Simulation summary

According to LDA, AuCu5Sn2 [Pmm2] (remark: doubtful: it includes the strain energy of another functional's geometry) has a formation enthalpy of 0.0 eV per atom.
At the BLYP level, Ta2V3Rh [R-3m] shows a formation enthalpy of -0.2 eV per atom.
At the HSE level, Rb2SbSeCl5 [I4mm] shows a formation enthalpy of -1.2 eV per atom.
At the GGA-PBEsol level, Sc9In3N2 [P-3m1] shows a formation enthalpy of -1.0 eV per atom.
At the SCAN+rVV10 level, Au7Ag2In2 [Immm] (remark: doubtful: it includes the strain energy of another functional's geometry) shows a formation enthalpy of -0.1 eV per atom.
According to GGA-PBEsol, Au4Zn4Ge [I4/mmm] has a formation enthalpy of -0.1 eV per atom.
According to LDA, PbIr2S6 [P-31m] (remark: doubtful: it includes the strain energy of another functional's geometry) has a formation enthalpy of -0.3 eV per atom.
At the r²SCAN level, ZrTiFe2Ir2Ga2 [P-4m2] shows a formation enthalpy of -0.6 eV per atom.
According to r²SCAN, Hf2Pd3Ag [P4mm] has a formation enthalpy of -0.7 eV per atom.
At the GGA-PBEsol level, SrAu3 [R-3m] shows a formation enthalpy of -0.5 eV per atom.
According to r²SCAN, Ba2Mg2AsSbF2 [P4mm] has a formation enthalpy of -2.2 eV per atom.
At the GGA-PBEsol level, Pd2BiTe [P-6m2] shows a formation enthalpy of -0.4 eV per atom.